{"compound": "orthorhombic Rb2SiAs2", "space_group": "Ibam", "system": "(010) facet", "method": "r2SCAN meta-GGA", "E_surf [J/m²]": 0.18}
{"compound": "monoclinic Cu2MgSiSe2S2", "space_group": "C2", "method": "HSE06+D3", "calculated minimum direct energy gap [eV]": 2.68, "crystallographic density Dx [g/cm³]": 4.26, "E_compound − E_competing phases [meV per atom]": 17}
{"compound": "hexagonal diamond elemental silicon", "space_group": "P63/mmc", "system": "(10-12) facet", "method": "r2SCAN meta-GGA", "E_surf [J/m²]": 1.69, "measured": "Si (Fd-3m): surface energy = 1.24 J/m²"}
{"compound": "rhombohedral YZrN2", "space_group": "R-3m", "method": "r²SCAN+rVV10", "net magnetic moment μ [μB per atom]": 0.00}
{"compound": "rhombohedral RhCu4", "space_group": "R-3m", "method": "r2SCAN meta-GGA", "remark": "the magnetic order is undecided", "net magnetic moment μ [μB per atom]": 0.05}
{"compound": "tetragonal TiRhZn", "space_group": "P4/nmm", "method": "r2SCAN meta-GGA", "calculated bandgap [eV]": 0.00}
{"compound": "trigonal GaGeO3", "space_group": "P-31m", "method": "r2SCAN meta-GGA", "static dielectric constant ε0": 9.2}
{"compound": "orthorhombic W3NiB3", "space_group": "Cmcm", "system": "(113) facet, no spin", "method": "r2SCAN meta-GGA", "E_surf [J/m²]": 2.99}
{"compound": "tetragonal Ni5Zn2Sb", "space_group": "I4/mmm", "method": "r2SCAN meta-GGA", "ΔEf [eV atom⁻¹]": -0.16}
{"compound": "triclinic Ca3Fe2Re2O12", "space_group": "P1", "method": "r2SCAN meta-GGA", "ΔEf [eV atom⁻¹]": -2.28}
{"compound": "monoclinic AsTeS3", "space_group": "P21/m", "system": "gap: HSE06, wavelength: 193, period: 100, width: 30, height: 150", "method": "Meep, on r²SCAN", "ER of the wire-grid polarizer (WGP) at 193 nm [dB]": 11.0, "transmission of the wire grid at 193 nm [%]": 24}
{"compound": "trigonal yttrium oxide fluoride", "method": "G0W0@r²SCAN (with r²SCAN's spin-orbit coupling added)", "calculated spin-orbit-corrected G0W0 minimum direct gap [eV]": 7.62, "calculated energy of the minimum direct gap above Eg in G₀W₀ with SO coupling [eV]": 0.00}
{"compound": "Rb2ZnSnTe4", "space_group": "I-42m", "method": "derived from AMSET without the carriers' screening of phonons (r²SCAN's bands fitted to HSE06's, with spin-orbit coupling), and from the phonons' Boltzmann equation (r²SCAN+rVV10)", "dimensionless figure of merit at 900 K, optimized over hole concentration, with the phonon thermal conductivity scaled from 300 K": 1.181}
{"compound": "orthorhombic Rb2Zn5As4", "space_group": "Cmcm", "method": "derived from AMSET without the carriers' screening of phonons (r²SCAN's bands fitted to HSE06's, with spin-orbit coupling), and from the phonons' Boltzmann equation (r²SCAN+rVV10)", "ZT_max (n-type, T = 600 K, κph scaled from 300 K)": 0.466}
{"compound": "beta-bismuth orthoniobate", "method": "a fit to the RPA's screening (on r²SCAN's bands)", "range-separation parameter of the model dielectric function [Å⁻¹]": 1.35}
{"compound": "MgHgSi2P4", "space_group": "I-4", "method": "r²SCANh", "static dielectric constant ε0": 12.0}